Calculated properties

Nb3WS6 (space group R3) by r2SCAN -> DOS within ~0.2 eV of E_F 0.556 states/eV per atom